When trigonal Y5Cu4Bi3 (space group P-3m1, no. 164) is calculated with r2SCAN, the volume is 24.8 Å³/atom. We ran r2SCAN on rhombohedral ordered Sc3Zr1.5Ti3.5N8 (space group R-3m, no. 166) (spin-paired calculation) and found that its volume is 10.6 Å³/atom. We ran HSE06 on orthorhombic ZrSn2 (space group Fddd, no. 70) and found that its volume is 22.5 Å³/atom. When cubic Ca4IrIn (space group F-43m, no. 216) is calculated with r2SCAN, the volume is 29.1 Å³/atom.